mTASK gives CuF3 [C2/m] (-1.6% biaxial strain in the (001) plane) a net spin moment of 0.50 μ_B/atom. r²SCAN+D3(BJ) gives CdHgSb4S8 [C2/m] a direction-averaged hole mass mh (harmonic mean) of 0.630 mₑ, a highest Gamma-point phonon wavenumber of the calculated cell of 348.1 cm^-1 and a ΔH_mix relative to HgSb2S4 (C2/m) and CdSb2S4 (C2/m) of 12.35 meV/atom. DFT (PBEsol) predicts that PdSiTi [P-6m2] has a bulk modulus of 176 GPa. r2SCAN meta-GGA predicts that Ca4Po3Te [Pm-3m] has an orientationally averaged electronic relative permittivity εr,∞ of 6.545, an orientationally averaged refractive index in the long-wavelength limit of 2.558 and a refractive index difference ne − no of 0.000. HSE12s predicts that SnZrF6 [R-3] has a calculated minimum direct band gap of 5.646 eV. DFT-LDA gives La2MnO4 [I4/mmm] (remark: not the ground state; doubtful: it includes the strain energy of another functional's geometry) an enthalpy of formation of -3.04 eV atom⁻¹. r2SCAN meta-GGA gives Be4S2Se3Zn [Imm2] (remark: without LO-TO splitting) an ω_max(Γ) of 609 cm^-1. r2SCAN meta-GGA predicts that RuCo2Ga [Fm-3m] has a DOS near EF (about ±0.2 eV) of 0.262 states/eV per atom, a mean Fermi velocity ⟨vF⟩ of 7.462 10⁵ m/s, a spin polarization around the Fermi energy of 37.60 % and a maximum local spin moment of 1.702 Bohr magnetons.